Simulation summary

| Formula | Case | Method | Remark | Result |
|---|---|---|---|---|
| a-In-Zn-O (cation ratio In:Zn = 1:3) | O atom (bonded to 2 In and 2 Zn; 3.41 Å from the defect) at interstitial H (charge -1; as H on metal; nearest metals Zn at 1.6 Å, Zn at 1.8 Å, Zn at 1.8 Å, Zn at 2.5 Å and Zn at 3.3 Å) | r²SCAN | such values missed their lab check; a learned potential made the glass; usually not the lowest form at this charge | NQCC C_Q for ¹⁷O 1.33 MHz; EFG tensor asymmetry 0.49 |
| amorphous InGaZnO4 of low density (4.75 g/cm³) | O atom (bonded to 1 In, 1 Ga and 1 Zn; to 2 In, 1 Ga and 1 Zn without the defect; 2.92 Å from the defect) at an O vacancy holding one H (charge +1; as H on metal; the missing O was bonded to 3 In; nearest metals In at 1.9 Å, In at 2.1 Å, In at 2.1 Å, Zn at 3.2 Å and Zn at 3.4 Å) | r²SCAN | such values missed their lab check; a learned potential made the glass | NQCC C_Q for ¹⁷O 4.22 MHz; EFG tensor asymmetry 0.83 |
| amorphous In-Ga-Zn oxide (In:Ga:Zn = 1:1:2) | O atom (bonded to 2 In and 2 Zn at 2.12 to 2.17 Å), defect-free, quenched sample 2 | r2SCAN with semicore states | such values missed their lab check; a learned potential made the glass | NQCC C_Q for ¹⁷O 3.80 MHz |
| a-InGaZnO (In:Ga:Zn = 3:1:2) | O atom (bonded to 2 In and 1 Zn at 1.87 to 2.06 Å), melt-quench model no. 2, without defects | r²SCAN | such values missed their lab check; a learned potential made the glass | NQCC C_Q for ¹⁷O 3.38 MHz; EFG tensor asymmetry 0.79 |
| a-In2O3 | O atom (bonded to 4 In; 3.26 Å from the defect) at an O vacancy holding one H (charge +1; as H on metal; the missing O was bonded to 4 In; nearest metals In at 1.9 Å, In at 2.2 Å, In at 2.3 Å, In at 2.5 Å and In at 3.7 Å) | r²SCAN | such values missed their lab check; a learned potential made the glass; the sign means little, as η is near 1 | NQCC C_Q for ¹⁷O -2.92 MHz; EFG tensor asymmetry 0.93 |
| a-InGaZnO (In:Ga:Zn = 5:1:3) | O atom (bonded to 3 In and 1 Zn; 3.81 Å from the defect) at interstitial H (charge +1; as a hydroxyl; nearest metals Zn at 2.2 Å, Ga at 2.5 Å, In at 2.7 Å, In at 2.7 Å and In at 2.7 Å) | HSE06 on r2SCAN geometries | such values missed their lab check; a learned potential made the glass; the structure isn't a minimum in HSE06 | NQCC C_Q for ¹⁷O -1.66 MHz |
| a-InGaZnO (In:Ga:Zn = 2:1:1) | O atom (bonded to 2 In, 1 Ga and 1 Zn; 3.38 Å from the defect) at interstitial H (charge -1; as a hydroxyl; nearest metals Ga at 2.3 Å, Zn at 2.5 Å, In at 2.7 Å, In at 2.8 Å and Zn at 2.8 Å) | r²SCAN | such values missed their lab check; a learned potential made the glass; it may ionize in a larger cell; metals trap two of the electrons, and in HSE06 such forms are almost never as stable as charge +1; includes a lasting rearrangement of the glass | NQCC C_Q for ¹⁷O -3.51 MHz; EFG tensor asymmetry 0.38 |
| a-In-Ga-O (cation ratio In:Ga = 3:1) | O atom (bonded to 3 In and 1 Ga at 1.87 to 2.24 Å), melt-quench model no. 2, without defects | r²SCAN | such values missed their lab check; a learned potential made the glass | NQCC C_Q for ¹⁷O -2.54 MHz; EFG tensor asymmetry 0.82 |
| a-In-Zn-O (cation ratio In:Zn = 1:1) | O atom (bonded to 2 In and 2 Zn at 1.97 to 2.23 Å), melt-quench model no. 4, without defects | HSE06 on r2SCAN geometries | such values missed their lab check; a learned potential made the glass | NQCC C_Q for ¹⁷O -2.25 MHz |
| a-InGaZnO (In:Ga:Zn = 5:1:6) | O atom (bonded to 1 In and 2 Zn; 3.72 Å from the defect) at an O vacancy (charge +2; the missing O was bonded to 2 In and 1 Ga; nearest metals In at 2.2 Å, Ga at 2.5 Å, Zn at 3.2 Å, Zn at 3.3 Å and In at 3.3 Å) | LAK on r2SCAN geometries | such values missed their lab check; a learned potential made the glass; includes a lasting rearrangement of the glass | NQCC C_Q for ¹⁷O 4.18 MHz |
| a-InGaZnO (In:Ga:Zn = 1:3:2) | O atom (bonded to 1 In, 1 Ga and 2 Zn; 2.93 Å from the defect) at an O vacancy holding one H (charge -1; as H on metal; the missing O was bonded to 1 In, 1 Ga and 1 Zn; nearest metals Zn at 1.5 Å, Ga at 1.6 Å, In at 2.4 Å, Ga at 3.1 Å and Zn at 3.3 Å) | r²SCAN | such values missed their lab check; a learned potential made the glass; the structure isn't a minimum in HSE06; metals trap two of the electrons, and in HSE06 such forms are almost never as stable as charge +1 | NQCC C_Q for ¹⁷O -2.27 MHz; EFG tensor asymmetry 0.67 |
| a-Ga-Zn-O (cation ratio Ga:Zn = 1:1) | O atom (bonded to 1 Ga and 3 Zn at 1.85 to 2.43 Å), melt-quench model no. 1, without defects | r2SCAN with semicore states | such values missed their lab check; a learned potential made the glass | NQCC C_Q for ¹⁷O 4.03 MHz |
| a-InGaZnO (In:Ga:Zn = 1:3:6) | O atom (bonded to 1 Ga and 2 Zn at 1.80 to 1.96 Å), melt-quench model no. 1, without defects | r²SCAN | such values missed their lab check; a learned potential made the glass | NQCC C_Q for ¹⁷O 4.50 MHz; EFG tensor asymmetry 0.56 |
| amorphous In-Ga-Zn oxide (In:Ga:Zn = 2:3:1) | O atom (bonded to 1 In and 2 Ga; 3.28 Å from the defect) at an O vacancy (charge +2; the missing O was bonded to 2 Ga and 1 Zn; nearest metals Zn at 1.6 Å, Ga at 2.4 Å, Ga at 2.7 Å, Zn at 3.5 Å and Ga at 3.5 Å) | LAK on r2SCAN geometries | such values missed their lab check; a learned potential made the glass | NQCC C_Q for ¹⁷O 4.21 MHz |
| amorphous In-Ga-Zn oxide (In:Ga:Zn = 4:2:3) | O atom (bonded to 2 In and 2 Zn at 1.95 to 2.26 Å), defect-free, quenched sample 2 | r²SCAN | such values missed their lab check; a learned potential made the glass | NQCC C_Q for ¹⁷O -2.00 MHz; EFG tensor asymmetry 0.34 |
| a-InGaZnO (In:Ga:Zn = 1:4:1) | O atom (bonded to 1 In and 2 Ga; 3.94 Å from the defect) at an O vacancy (charge +2; the missing O was bonded to 2 In and 1 Ga; nearest metals Ga at 2.2 Å, In at 2.5 Å, In at 2.6 Å, Ga at 3.1 Å and In at 3.4 Å) | LAK on r2SCAN geometries | such values missed their lab check; a learned potential made the glass | NQCC C_Q for ¹⁷O 4.67 MHz |
| a-In-Ga-O (cation ratio In:Ga = 1:1) | O atom (bonded to 2 In and 1 Ga at 1.81 to 2.13 Å), melt-quench model no. 2, without defects | LAK on r2SCAN geometries | such values missed their lab check; a learned potential made the glass | NQCC C_Q for ¹⁷O 4.67 MHz |
| a-InGaZnO (In:Ga:Zn = 1:1:4) | O atom (bonded to 4 Zn; 3.64 Å from the defect) at an O vacancy holding one H (charge -1; as H on metal; the missing O was bonded to 1 Ga and 2 Zn; nearest metals Ga at 1.9 Å, Zn at 2.0 Å, Zn at 2.5 Å, Zn at 3.5 Å and Zn at 3.6 Å) | LAK on r2SCAN geometries | such values missed their lab check; a learned potential made the glass; metals trap two of the electrons, and in HSE06 such forms are almost never as stable as charge +1; includes a lasting rearrangement of the glass | NQCC C_Q for ¹⁷O 2.64 MHz |
| a-In-Ga-O (cation ratio In:Ga = 2:1) | O atom (bonded to 2 In and 1 Ga; 2.30 Å from the defect) at an O vacancy holding one H (charge +1; as H on metal; the missing O was bonded to 2 In and 1 Ga; nearest metals Ga at 1.9 Å, In at 2.0 Å, In at 2.1 Å, Ga at 3.4 Å and In at 3.6 Å) | LAK on r2SCAN geometries | such values missed their lab check; a learned potential made the glass | NQCC C_Q for ¹⁷O 3.29 MHz |
| a-InGaZnO (In:Ga:Zn = 2:2:1) | O atom (bonded to 3 In and 1 Ga at 1.87 to 2.28 Å), melt-quench model no. 3, without defects | LAK on r2SCAN geometries | such values missed their lab check; a learned potential made the glass | NQCC C_Q for ¹⁷O -2.75 MHz |
| a-InGaZnO (In:Ga:Zn = 3:1:1) | O atom (bonded to 4 In; 2.81 Å from the defect) at interstitial H (charge -1; as H on metal; nearest metals In at 1.8 Å, In at 2.2 Å, Ga at 2.9 Å, In at 3.0 Å and Zn at 3.7 Å) | r²SCAN | such values missed their lab check; a learned potential made the glass; usually not the lowest form at this charge; includes a lasting rearrangement of the glass | NQCC C_Q for ¹⁷O 3.98 MHz; EFG tensor asymmetry 0.66 |
| a-Ga-Zn-O (cation ratio Ga:Zn = 5:1) | O atom (bonded to 3 Ga and 1 Zn; 3.06 Å from the defect) at an O vacancy holding one H (charge -1; as H on metal; the missing O was bonded to 2 Ga and 2 Zn; nearest metals Ga at 1.4 Å, Ga at 1.7 Å, Ga at 2.1 Å, Ga at 3.0 Å and Ga at 3.6 Å) | r²SCAN | such values missed their lab check; a learned potential made the glass; metals trap two of the electrons, and in HSE06 such forms are almost never as stable as charge +1 | NQCC C_Q for ¹⁷O -1.94 MHz; EFG tensor asymmetry 0.69 |
| a-InGaZnO (In:Ga:Zn = 10:1:1) | O atom (bonded to 3 In and 1 Zn; 3.87 Å from the defect) at interstitial H (charge -1; as H on metal; nearest metals In at 1.8 Å, In at 2.1 Å, Ga at 2.9 Å, In at 3.6 Å and In at 3.7 Å) | HSE06 on r2SCAN geometries | such values missed their lab check; a learned potential made the glass; usually not the lowest form at this charge | NQCC C_Q for ¹⁷O 2.04 MHz |
| a-Ga2O3 | O atom (of a hydroxyl; neighbours Ga at 1.90 Å (which has 5 O), Ga at 2.01 Å (6 O); H at 0.969 Å; 0.97 Å from the defect) at interstitial H (charge +1; as a hydroxyl; nearest metals Ga at 2.3 Å, Ga at 2.6 Å, Ga at 2.7 Å, Ga at 2.8 Å and Ga at 2.9 Å) | r²SCAN | such values missed their lab check; a learned potential made the glass; includes a lasting rearrangement of the glass | NQCC C_Q for ¹⁷O -7.17 MHz; EFG tensor asymmetry 0.53 |
| amorphous Ga-Zn oxide (Ga:Zn = 1:2) | O atom (bonded to 1 Ga and 3 Zn; 3.65 Å from the defect) at an O vacancy holding one H (charge +1; as H on metal; the missing O was bonded to 4 Zn; nearest metals Zn at 1.8 Å, Zn at 2.0 Å, Zn at 2.5 Å, Zn at 3.0 Å and Ga at 3.0 Å) | HSE06 on r2SCAN geometries | such values missed their lab check; a learned potential made the glass | NQCC C_Q for ¹⁷O -3.99 MHz |
| a-Ga-Zn-O (cation ratio Ga:Zn = 2:1) | O atom (bonded to 2 Ga and 2 Zn; 3.12 Å from the defect) at an O vacancy (charge 0; the missing O was bonded to 1 Ga and 2 Zn; nearest metals Zn at 1.3 Å, Ga at 1.8 Å, Zn at 2.8 Å, Ga at 3.0 Å and Zn at 3.1 Å) | r²SCAN | such values missed their lab check; a learned potential made the glass; includes a lasting rearrangement of the glass | NQCC C_Q for ¹⁷O -2.77 MHz; EFG tensor asymmetry 0.56 |